Calculated properties

crystal, space group, functional, electron effective mass [electron masses]
NbCoCuGa, F-43m, r2SCAN meta-GGA, 0.62